First-principles data

amorphous InGaZnO4 (cooled at 270 K/ps), In atom (bonded to 5 O at 2.00 to 2.35 Å), defect-free, quenched sample 3 by LAK on r²SCAN geometries (remark: such values missed their lab check, which had only other elements; a learned potential made the glass; the sign means little, as η is near 1) → ¹¹⁵In NQCC (C_Q) 290 MHz
substrate-free Hf$_{0.5}$Zr$_{0.5}$O$_{2}$ film with a thickness of 8 cation layers, cut parallel to the (110) plane of the polar Pca21 crystal, polarization along the c axis, alternating Hf/Zr layers, coverage of 3 HF per 37 Å² on each surface by r²SCAN+rVV10 (remark: not checked against measurements) → average M–OH bond length for surface OH coordinated to 3 cations 2.27 Å, Bader group charge averaged over surface OH species with 3-fold cation coordination -0.67 e, mean cation–H$_{2}$O bond distance for 1-fold coordinated H$_{2}$O at the surface 2.24 Å, average Bader charge per surface H$_{2}$O with 1 cation neighbor 0.05 e
gas-phase dissociative electron attachment e⁻ + HfCpF2 → HfF2 + Cp⁻ by r²SCAN-D4//ωB97X-D3(BJ) (remark: not checked against measurements; the spin-orbit correction may lower a closed shell slightly too much) → reaction threshold energy from thermochemistry at 0 K 2.74 eV
the reaction Al(CH3)Cl2* → AlCl2* + CH3* on Al-terminated Al3Ti(110) by RPBE//rev-vdW-DF2 → activation energy (E$_{a}$) relative to the adsorbed reactant state 0.37 eV, saddle-point energy with respect to the gaseous reactant -0.57 eV
hydroxylated monoclinic HfO$_{2}$(-111) surface (2.3 terminal OH/nm², 2.3 bridging OH/nm²), C atom (bonded to H, O and 2 C) of intact adsorbed AlMe2(OiPr), 0.76 nm⁻² coverage by r²SCAN+rVV10 → bond length d(C-H) 1.09 Å, bond length d(C-O) 1.46 Å, length of the shortest carbon–carbon bond 1.51 Å, maximum C–C bond length 1.52 Å, height above the topmost non-hydrogen atom of the adsorbate-free surface 1.7 Å
InGaZnO4 (R3m) with Ce on 11.1% of the Ga sites (1.4×10²¹ cm⁻³), crystal with Ga and Zn in separate layers, periodic array of neutral dopants, at the undoped r2SCAN lattice, no spin-orbit coupling by DFT (r2SCAN) (remark: not checked against measurements) → calculated band gap E$_{g}$ of the undoped host 1.749 eV
layer of adsorbed CH$_{3}$ on Si-terminated ZrSi$_{2}$(021) (lattice parameters c < a < b), supercell area of 0.92 nm² by RPBE//rev-vdW-DF2 (remark: not checked against measurements; the surface itself rearranges; at best metastable in rev-vdW-DF2; may be far too high, as forms that rebuild the surface were set aside) → average E$_{ads}$ at 12.0 adsorbates/nm², negative for exothermic adsorption -1.10 eV
an isolated pair of neutral Zn and As atoms, lowest electronic state found, classical scattering by the repulsive part of the potential, by centre-of-mass energy by scalar-relativistic r²SCAN (remark: not checked against measurements) → cross section for momentum transfer at an energy of 100 eV 3.66 Å², cross section for momentum transfer at an energy of 300 eV 2.33 Å², cross section for momentum transfer at an energy of 1000 eV 1.30 Å², cross section for momentum transfer at an energy of 3000 eV 0.662 Å²
HfSiO$_{4}$ [I4$_{1}$/amd], nitrogen-hydrogen pair (N$_{\mathrm{O}}$–H$_{\mathrm{i}}$), charge +2, C1 symmetry, local vibrational mode: the 2nd highest of 4, a bend or wag of H across its bond to N by RPBE at r²SCAN's lattice → harmonic vibrational frequency 1383 cm^-1
amorphous indium-gallium oxide (1:2 In:Ga), O atom (bonded to 1 In and 2 Ga; 3.92 Å from the defect) at an O vacancy (charge +2; the missing O was bonded to 4 In; nearest metals In at 2.0 Å, In at 2.2 Å, In at 2.5 Å, Ga at 3.2 Å and In at 3.5 Å) by HSE06 on r²SCAN geometries (remark: such values missed their lab check; a learned potential made the glass; includes a lasting rearrangement of the glass) → ¹⁷O quadrupolar coupling constant C_Q 6.08 MHz
OH-terminated amorphous Al$_{2}$O$_{3}$ (7.2 OH nm⁻²), MoO2Cl2 adsorbed on a full inhibitor layer of hexamethyldisilazane (bound by SiMe3(NHSiMe3) + H* → SiC3H9* + SiC3H11N; 2.7 per nm²), surface cell area 1.11 nm² by transition-state theory on r²SCAN+rVV10 (remark: not checked against measurements; one patch of a glass that a learned potential made; the slab has a lower form; with estimated vibrations) → log10 of the molecular desorption rate constant in s⁻¹ at 250 °C 12.8
an isolated pair of neutral Mg and Nb atoms, lowest electronic state found, spin-unrestricted by scalar-relativistic r²SCAN (remark: spin-contaminated, so the true ground state's may differ) → net number of unpaired spins at a separation of 1.4 Å 3, net number of unpaired spins at a separation of 1.6 Å 5, net number of unpaired spins at a separation of 1.8 Å 5, net number of unpaired spins at a separation of 2 Å 5, net number of unpaired spins at a separation of 2.2 Å 5, net number of unpaired spins at a separation of 2.4 Å 5